{"compound": "YPdAu2", "space_group": "Pmmn, No. 59", "method": "DFT-r2SCAN", "d_NN(Au–Au) [Å]": 2.80, "minimum yttrium–palladium bond distance d_min [Å]": 2.83}
{"compound": "Fe2GeO5", "space_group": "Cmcm", "method": "r2SCAN+U", "minimum germanium–oxygen bond distance d_min [Å]": 1.82, "minimum iron–oxygen bond distance d_min [Å]": 1.92}
{"compound": "TaNbMnRu", "space_group": "P4mm, No. 99", "method": "DFT-r2SCAN", "minimum tantalum–manganese bond distance d_min [Å]": 2.63, "minimum niobium–manganese bond distance d_min [Å]": 2.65, "minimum tantalum–ruthenium bond distance d_min [Å]": 2.71}
{"compound": "Hf5GaSb3", "space_group": "P6_3/mcm, No. 193", "method": "DFT-r2SCAN", "minimum hafnium–gallium bond distance d_min [Å]": 2.72, "d_NN(Hf–Hf) [Å]": 2.88, "minimum hafnium–antimony bond distance d_min [Å]": 2.93}
{"compound": "C16H13F6N5O", "space_group": "P1", "method": "r2SCAN+rVV10", "minimum hydrogen–nitrogen bond distance d_min [Å]": 1.02, "minimum carbon–hydrogen bond distance d_min [Å]": 1.08, "minimum carbon–oxygen bond distance d_min [Å]": 1.23, "minimum carbon–nitrogen bond distance d_min [Å]": 1.31, "minimum carbon–fluorine bond distance d_min [Å]": 1.33, "d_NN(C–C) [Å]": 1.38}
{"compound": "ScTiAu4Ga2", "space_group": "P4/mmm, No. 123", "method": "DFT-r2SCAN", "minimum gold–gallium bond distance d_min [Å]": 2.78, "minimum titanium–gold bond distance d_min [Å]": 2.78, "minimum scandium–gold bond distance d_min [Å]": 2.85}
{"compound": "KPrSiSe4", "space_group": "P2_1, No. 4", "method": "r2SCAN+rVV10", "minimum silicon–selenium bond distance d_min [Å]": 2.24, "minimum praseodymium–selenium bond distance d_min [Å]": 3.00, "minimum potassium–selenium bond distance d_min [Å]": 3.33}
{"compound": "BaNdCuO2(BO3)", "space_group": "P4bm, No. 100", "method": "r2SCAN+U", "minimum boron–oxygen bond distance d_min [Å]": 1.38, "minimum copper–oxygen bond distance d_min [Å]": 1.94, "minimum neodymium–oxygen bond distance d_min [Å]": 2.48, "minimum barium–oxygen bond distance d_min [Å]": 2.80}
{"compound": "Ca3ZnSc3S8", "space_group": "R-3m, No. 166", "method": "DFT-r2SCAN", "minimum zinc–sulfur bond distance d_min [Å]": 2.59, "minimum scandium–sulfur bond distance d_min [Å]": 2.60, "minimum calcium–sulfur bond distance d_min [Å]": 2.78}
{"compound": "Li6PS5At", "space_group": "Cc, No. 9", "method": "DFT-r2SCAN", "minimum phosphorus–sulfur bond distance d_min [Å]": 2.05, "minimum lithium–sulfur bond distance d_min [Å]": 2.34, "minimum lithium–astatine bond distance d_min [Å]": 3.04}
{"compound": "Y3Cu2Al9", "space_group": "Immm, No. 71", "method": "DFT-r2SCAN", "minimum copper–aluminum bond distance d_min [Å]": 2.48, "d_NN(Al–Al) [Å]": 2.62, "minimum yttrium–copper bond distance d_min [Å]": 3.09, "minimum yttrium–aluminum bond distance d_min [Å]": 3.10}
{"compound": "MoRu2", "space_group": "C2/m", "method": "DFT-r2SCAN", "d_NN(Ru–Ru) [Å]": 2.62, "minimum molybdenum–ruthenium bond distance d_min [Å]": 2.63}
{"compound": "SrCu4Ga2", "space_group": "I4/mcm, No. 140", "method": "DFT-r2SCAN", "d_NN(Cu–Cu) [Å]": 2.42, "minimum copper–gallium bond distance d_min [Å]": 2.53, "minimum strontium–copper bond distance d_min [Å]": 3.09}
{"compound": "C30H28CuN8O6S2", "space_group": "P-1, No. 2", "method": "r2SCAN+rVV10", "minimum carbon–sulfur bond distance d_min [Å]": 1.61, "minimum copper–nitrogen bond distance d_min [Å]": 1.96}
{"compound": "VNi4Ga3", "space_group": "P4/mmm", "method": "DFT-r2SCAN", "minimum nickel–gallium bond distance d_min [Å]": 2.47, "minimum vanadium–nickel bond distance d_min [Å]": 2.54}
{"compound": "ScCoNiAl", "space_group": "F-43m", "method": "DFT-r2SCAN", "minimum cobalt–aluminum bond distance d_min [Å]": 2.60, "minimum nickel–aluminum bond distance d_min [Å]": 2.60, "minimum scandium–cobalt bond distance d_min [Å]": 2.60}